Calculations on C28H30O2S2 (space group P-1) (at 2 GPa) with PET-MAD-S 1.6+D3(BJ) (machine-learned potential) (remark: without LO-TO splitting) yield a highest optical phonon frequency at Γ of 3199 cm^-1. Calculations on the thallium lithium mercury telluride TlLiHgTe2 (space group I-4m2) with PET-MAD-S 1.6 (machine-learned potential) (remark: without LO-TO splitting) yield a highest optical phonon frequency at Γ of 244 cm^-1. Calculations on intermetallic Rb4ZrTiBi4 (space group I222) with PBEsol (remark: without LO-TO splitting) yield a highest optical phonon frequency at Γ of 260 cm^-1. With MACE-MPA-0 (machine-learned potential), we obtain for CuSc4SeS2 (space group P2/m) (remark: without LO-TO splitting) a highest optical phonon frequency at Γ of 299 cm^-1. With SevenNet-0 (machine-learned potential), we obtain for Ag2InGaSe4 (space group P-3m1) (remark: without LO-TO splitting) a highest optical phonon frequency at Γ of 251 cm^-1. With HSE06+D3, we obtain for molybdenum hexafluoride (space group Im-3m) (external pressure of 6 GPa) (remark: without LO-TO splitting) a highest optical phonon frequency at Γ of 838 cm^-1. Calculations on intermetallic Ti3ZrRu4 (space group C2/m) with MACE-MPA-0 (machine-learned potential) (remark: without LO-TO splitting) yield a highest optical phonon frequency at Γ of 274 cm^-1. With EAM (force field), we obtain for intermetallic CoAg3Cu4 (space group P2/m) (remark: without LO-TO splitting) a highest optical phonon frequency at Γ of 235 cm^-1. With PET-OMat-S (machine-learned potential), we obtain for Ni6InSb (space group P4/mmm) (remark: without LO-TO splitting) a highest optical phonon frequency at Γ of 250 cm^-1. Calculations on HfZr2S2Se4 (space group P3m1) with vdW-DF2 (remark: without LO-TO splitting) yield a highest optical phonon frequency at Γ of 291 cm^-1. Calculations on WTiCN (space group R3m) with SevenNet-0 (machine-learned potential) (remark: doubtful: it relaxed to a cell whose proportions differ from the given one's by over 8%; without LO-TO splitting) yield a highest optical phonon frequency at Γ of 602 cm^-1. With MACE-MPA-0 (machine-learned potential), we obtain for Zr4MoCN4 (space group Imm2) (remark: without LO-TO splitting) a highest optical phonon frequency at Γ of 515 cm^-1. With PBEsol, we obtain for intermetallic ZrCo5 (space group F-43m) (remark: without LO-TO splitting) a highest optical phonon frequency at Γ of 377 cm^-1. With PET-OMat-S (machine-learned potential), we obtain for intermetallic Ti3Cr5 (space group Im-3m) (remark: without LO-TO splitting) a highest optical phonon frequency at Γ of 281 cm^-1. Calculations on intermetallic Pd2PtCo5 (space group Cmmm) with EAM (force field) (remark: without LO-TO splitting) yield a highest optical phonon frequency at Γ of 268 cm^-1. Calculations on In2AlP3 (space group Imm2) with AM05 (remark: without LO-TO splitting) yield a highest optical phonon frequency at Γ of 423 cm^-1.